Simulation summary

- Sc4Ir3Al (space group P4/mmm): r2SCAN σ_abs/V for a small spherical nanoparticle in water at λ = 400–700 nm 18 μm²/μm³, σ_abs/V for a small spherical nanoparticle in water at λ = 700–1350 nm 4.8 μm²/μm³
- V2MoIn (space group P4/mmm): r2SCAN In 5p PDOS per atom integrated over occupied states 2.5, centroid of the occupied In 5p PDOS (EF = 0) -3.15 eV
- monoclinic C18H12CuN2O2 (space group P2_1/c): r2SCAN+rVV10 EFG tensor eigenvalue Vzz for N -5.49 ×10²¹ V/m², quadrupole asymmetry parameter for nitrogen 0.09, magnitude of the N quadrupole coupling constant 2.71 MHz, highest N NQR frequency 2.09 MHz, EFG tensor eigenvalue Vzz for Cu 3.19 ×10²¹ V/m², quadrupole asymmetry parameter for copper 0.73
- Hf2ZrPt4Sb4 (space group I-42m): HSE06 calculated bandgap 1.47 eV
- tetragonal Cr3NiIr4 (space group I4/mmm): r2SCAN absolute local spin moment on Ni including SOC 0.45 μ_B
- orthorhombic Co3Ge (space group Cmcm): r2SCAN density of electronic states at εF 0.55 per eV per atom
- cubic Ra2NiNpO6 (space group Fm-3m): HSE06 calculated smallest direct gap 3.42 eV
- orthorhombic Gd3ReO7 (space group Cmcm): r2SCAN Gd 5d PDOS per atom integrated over occupied states 1.1, centre of gravity of the occupied Gd 5d states with respect to the top of the valence band -4.58 eV, Gd 4f PDOS per atom integrated over occupied states 7.1, centre of gravity of the occupied Gd 4f states with respect to the top of the valence band -4.30 eV, Re 5d PDOS per atom integrated over occupied states 4.3, centre of gravity of the occupied Re 5d states with respect to the top of the valence band -4.81 eV
- C10H15N5O6PbS2 (space group P-1): r2SCAN+rVV10 avg. Bader vol. (Pb) 23.6 Å3, avg. Bader vol. (C) 7.9 Å3, avg. Bader vol. (O) 17.6 Å3, avg. Bader vol. (N) 14.6 Å3, avg. Bader vol. (H) 3.8 Å3, avg. Bader vol. (S) 25.7 Å3
- NaNiH3 (space group Pm-3m): r2SCAN EFG tensor eigenvalue Vzz for Na 0.00 ×10²¹ V/m², EFG tensor eigenvalue Vzz for Ni 0.00 ×10²¹ V/m², EFG tensor eigenvalue Vzz for H 0.89 ×10²¹ V/m², quadrupole asymmetry parameter for hydrogen 0.00, magnitude of the H quadrupole coupling constant 0.061 MHz, highest H NQR frequency 0.046 MHz
- cubic Cs2CuScCl6 (space group Fm-3m): r2SCAN+rVV10 electron band mass 7.80 m_e
- HfTaCu2Si4 (space group P4mm): r2SCAN hafnium 5d density of states at the Fermi energy per eV per hafnium atom 0.31, tantalum 5d density of states at the Fermi energy per eV per tantalum atom 0.31, copper 3d density of states at the Fermi energy per eV per copper atom 0.041, silicon 3p density of states at the Fermi energy per eV per silicon atom 0.10
- tetragonal ScNi2RuB (space group P4/mmm): r2SCAN Sc 3d PDOS per atom integrated over occupied states 1.8, centroid of the occupied Sc 3d PDOS (EF = 0) -2.55 eV, Ni 3d PDOS per atom integrated over occupied states 8.8, centroid of the occupied Ni 3d PDOS (EF = 0) -2.24 eV, Ru 4d PDOS per atom integrated over occupied states 7.5, centroid of the occupied Ru 4d PDOS (EF = 0) -2.69 eV
- Ni5P6TeO24 (space group R3): r2SCAN+U distance to the convex hull 111 meV/atom, density 3.85 g/cc, formation energy per atom including spin-orbit coupling -1.841 eV atom⁻¹
- monoclinic KPb2OsO6 (space group P2_1/c): r2SCAN Os 5d PDOS per atom integrated over occupied states 4.9, centroid of the occupied Os 5d PDOS (EF = 0) -5.84 eV, O 2p PDOS per atom integrated over occupied states 4.8, centroid of the occupied O 2p PDOS (EF = 0) -3.74 eV
- Sr4AlBi4 (space group P42/nmc): r2SCAN+rVV10 average Sr Bader charge 1.39 e, average Al Bader charge 1.27 e, average Bi Bader charge -1.71 e